DFT results

Cl₂ adsorption complex on Si₀.₅Ge₀.₅(100)-(2x1) at an hydrogen coverage of one atom per dimer atom, coverage 0.82 per nm², reacted: split into Cl (on Ge) and Cl (on Si), 1 Cl-Cl bond opened | r2SCAN+rVV10 (remark: not checked against measurements; one random arrangement of the alloy; other products may be lower) | ΔE_ads, reactive, from the gas phase (exothermic < 0): -3.45 eV
HCOOH on unpassivated RuAl(110), coverage 1.00 per nm², reacted: split into CHO2 (on Al and Ru) and H (on Ru), 1 C-H bond opened | r2SCAN+rVV10 (remark: this method missed its lab check; other products may be lower) | ΔE_ads, reactive, from the gas phase (exothermic < 0): -2.01 eV
acetylacetone (enol) adsorbed on hydroxylated bixbyite Y2O3(111), with 3.1 bridging OH per nm², coverage 0.52 per nm², reacted: split into C5H7O2 (on Y) and H (on O), 1 O-H bond opened | ωB97M-V//r2SCAN+rVV10 (remark: not checked against measurements; other products may be lower) | ΔE_ads, reactive, from the gas phase (exothermic < 0): -2.62 eV
CO precursor or reactant on an unpassivated cubic TaN (100) surface, distorted, coverage 0.65 per nm², reacted: CNO (with N from the surface, on Ta) | RPBE (remark: the same calculation in r2SCAN+rVV10 missed its lab check; the thin slab distorts; the surface is metastable, as it has a lower form; other products may be lower) | ΔE_ads, reactive, from the gas phase (exothermic < 0): -1.93 eV
O2 adsorbed on bare Al(111), coverage 0.91 per nm², reacted: split into 2 × O (on Al), 1 O-O bond opened | r2SCAN+rVV10 (remark: this method missed its lab check) | ΔE_ads, reactive, from the gas phase (exothermic < 0): -9.46 eV
trisilylamine adsorbed on W(110), with half a layer of O in threefold hollows (2×1), coverage 0.88 per nm², reacted: split into Si3NH7 (on O and W) and 2 × H (on W), 2 Si-H bonds opened | rev-vdW-DF2 (remark: not checked against measurements; other products may be lower) | ΔE_ads, reactive, from the gas phase (exothermic < 0): -2.52 eV
SiMe3Cl adsorbed on hydroxylated bixbyite In2O3(111), with 3.4 bridging OH per nm², coverage 0.56 per nm², reacted: split into SiC3H9 (on O) and Cl (on In), 1 Si-Cl bond opened | RPBE-D3//r2SCAN+rVV10 (remark: not checked against measurements; other products may be lower) | ΔE_ads, reactive, from the gas phase (exothermic < 0): -1.39 eV
AlEt3 adsorbed on Si(100)-(2×1), with one Cl on each dimer atom, coverage 0.85 per nm², reacted: split into AlC4H10Cl (with Cl from the surface, unbound) and C2H5 (on Si), 1 Al-C bond opened | rev-vdW-DF2//r2SCAN+rVV10 (remark: not checked against measurements; counts from the monomer, though the vapour can be largely dimers; other products may be lower) | ΔE_ads, reactive, from the gas phase (exothermic < 0): -1.59 eV
HF on hydroxylated α-Al₂O₃ (0001) with 5.1 on-top OH and 5.1 bridging OH groups per nm², coverage 0.73 per nm², reacted: split into F (on Al) and OH2 (with OH from the surface, unbound), 1 F-H bond opened | rev-vdW-DF2//r2SCAN+rVV10 (remark: not checked against measurements; other products may be lower) | ΔE_ads, reactive, from the gas phase (exothermic < 0): -1.36 eV
MeSO3H adsorbed on hydroxylated monoclinic HfO2(-111), with 2.3 terminal OH and 2.3 bridging OH per nm², coverage 0.76 per nm², reacted: split into CH3SO3 (on Hf) and H (on O), 1 O-H bond opened | HSE06-D3//r2SCAN+rVV10 (remark: not checked against measurements; other products may be lower) | ΔE_ads, reactive, from the gas phase (exothermic < 0): -2.62 eV
In(NMe2)3 adsorbed on hydroxylated β-Ga2O3(010), with 5.8 terminal OH and 5.8 bridging OH per nm², coverage 0.73 per nm², reacted: InC6H20N3 (with H2 from the surface, on O) | RPBE-D3//r2SCAN+rVV10 (remark: not checked against measurements; counts from the monomer, though the vapour can be largely dimers; other products may be lower) | ΔE_ads, reactive, from the gas phase (exothermic < 0): -3.23 eV
Cl₂ adsorbed on TiN(111) terminated by a complete O layer on the sites of the next N layer, coverage 1.08 per nm², reacted: split into 2 × Cl (on Ti), 1 Cl-Cl bond opened | vdW-DF2 (remark: not checked against measurements; an idealized termination; other products may be lower) | ΔE_ads, reactive, from the gas phase (exothermic < 0): -4.69 eV